Computed values

| crystal | space group | case | functional | remark | result |
|---|---|---|---|---|---|
| underdense amorphous InGaZnO4 of density 5.53 g/cm³ | - | O atom (bonded to 1 In, 1 Ga and 1 Zn; to 1 In, 1 Ga and 2 Zn without the defect; 2.80 Å from the defect) at an O vacancy (charge 0; the missing O was bonded to 2 In and 1 Ga; nearest metals In at 1.5 Å, In at 2.0 Å, Ga at 2.9 Å, Ga at 3.2 Å and In at 3.2 Å) | r2SCAN | not checked against measurements; a learned potential made the glass; with the core hole its sign may differ | initial-state O 1s binding energy relative to the average for oxygen in the defect-free film 0.19 eV; O 1s BE shift (initial state only, same atom, defective minus pristine) 0.04 eV |
| YCd3 | No. 63 | geometry optimized at the r²SCAN level, axis convention c < a < b | r2SCAN + spin-orbit coupling | - | vF (Fermi-surface average) 6.88 ×10⁵ m/s |
| Ru | No. 194 | Zn_Ru at the unstable stacking fault along the 1/3[1-100] slip path on (0001) | RPBE on r2SCAN geometries | not checked against measurements; the reference site may not be converged | segregation energy at the site closest to the fault plane (negative = bound) -0.566 eV |
| amorphous InGaZnO_x (In/Ga/Zn molar ratio 1/3/6) | - | O atom (of those within 4 Å) whose 1s level changes most at an O vacancy holding two H (charge 0) | HSE06 on r2SCAN geometries | such values missed their lab check; a learned potential made the glass; some sites include a lasting rearrangement of the glass | average absolute ¹⁷O quadrupole coupling constant C_Q for 4 sites 3.45 MHz; smallest absolute ¹⁷O NQCC (C_Q) of 4 oxygen sites 2.50 MHz; ¹⁷O NMR quadrupolar coupling magnitude abs(C_Q), highest of 4 sites 4.63 MHz; ¹⁷O NQCC (C_Q) magnitude scatter (1σ, N = 4 sites) 0.90 MHz |
| SiO2 on (001) silicon | - | added F atom (bonded to 1 Si at 1.61 Å; 0.7 Å into the amorphous SiO2 from the interface) at a Si dangling bond (backed by three Si) with added F (charge 0; at the interface) in a stack | HSE06 ΔSCF | atoms' shifts narrowly missed their lab check; one small model of the interface | B.E. of the F 1s photoelectron line w.r.t. Ev of Si, after calibration to one measured line 684.95 eV |
| tetragonal P42/nmc Hf0.5Zr0.5O2 co-doped with Al on 12.5% of cation sites and F on 6.25% of anion sites | - | zero pressure, one Hf14Zr14Al4O60F4 SQS | r2SCAN+rVV10 | the tetragonal cell is distorted, and is tetragonal only on average | effective coordination number of O 3.1; average bond length lav of O 2.087 Å; effective coordination number of F 1.8; average bond length lav of F 1.987 Å |
| the gas-phase reaction RhCp(CO)2 → Rh(CO)2 + Cp | - | - | PBE0-D3(BJ) | not checked against measurements | reaction enthalpy for bond cleavage at 298 K 363.7 kJ mol⁻¹; ΔS_rxn at 298 K and 1 bar 205 J/(mol K) |
| aqueous cleavage of the Si-N bond of Si(NH2)2(OH)-NHSiH3 (a cluster model of silicon nitride) by water (helped by acetic acid) | - | 3 extra explicit H2O, [etchant] = 1 M, associative pathway | ωB97M-V/SMD//B3LYP-D4 | this method missed its lab check; the change with temperature is unreliable; probably overstates the barrier, as another protonated group would leave first; ωB97M-V's Si-N barriers are far below those from measured etch rates | Δ‡G at 80 °C (greatest increase from the reactants or any preceding local minimum) 43.8 kJ mol⁻¹; log10 of the reaction rate per bond in 1/s from the Eyring equation at 80 °C with 1 M etchant 6.4 |
| a Si dangling bond (backed by three N) near the interface of Si3N4 on the polar faces of Al0.25Ga0.75N | - | 1.0 Å into the amorphous Si3N4 from interface 2, the N face, (000-1), of Al0.25Ga0.75N against Si3N4, total charge 0, reaction: among the atoms of Si• + HCl, a step that breaks N-Si and Si-H and forms N-H and Si-Cl | HISS | one path at one site in one model; a more direct path may be much lower; the dangling bond's spin starts on another atom; not checked against measurements | energy at the top of the minimum-energy path relative to the unreacted neutral dangling bond and isolated HCl 1.21 eV |
| SiH3 adsorbed on F-precovered Mo(110) with 7.1 F atoms per nm² | - | A = 1.12 nm² | optB88-vdW//rev-vdW-DF2 | the same calculation in rev-vdW-DF2 missed its lab check on clean surfaces; the layer rearranges into a higher form than its reference, and a lower one may exist; an adsorbed state may be short-lived | ΔE_form (ref. SiH4(g) and H2(g)) -1.36 eV; change in adsorption energy relative to the clean surface (positive = weaker binding) 0.59 eV |
| gas-phase reaction Si(allyl)F3 → SiF3 + allyl | - | - | ωB97M-V//PBE0-D3(BJ) | not checked against measurements | reaction enthalpy for bond cleavage at 298 K 357.6 kJ mol⁻¹; Gibbs energy change on reaction at 298 K and 1 bar 309 kJ mol⁻¹; Gibbs energy change on reaction at 500 K and 1 bar 273 kJ mol⁻¹; Gibbs energy change on reaction at 700 K and 1 bar 238 kJ mol⁻¹ |
| dipolar dissociation (DD) channel e⁻ + SnClI → I⁻ + [SnCl]⁺ + e⁻ (gas phase) | - | - | CCSD(T)//ωB97X-D3(BJ) | not checked against measurements | 0 K thermochemical threshold energy 6.87 eV |